{"formula": "sapphire (Al2O3)", "case": "platinum interstitial, charge +1, spin 1/2, about C1 symmetry, nucleus: Al with 4 O at 1.75 to 1.95 Å and 1 Pt at 2.19 Å, 2.19 Å from the atom with the most spin", "xc": "hybrid DFT (HSE06)", "²⁷Al CQ [MHz]": -13.1, "asymmetry parameter of the electric-field-gradient (EFG) tensor": 0.43, "net spin within the atom's Voronoi cell [electrons]": -0.016, "net s-electron spin within the atom's projector augmented-wave sphere [electrons]": -0.004, "spin-up minus spin-down p occupation in the atom's PAW sphere [electrons]": -0.005, "d contribution to the site's PAW-sphere spin magnetisation [electrons]": -0.002}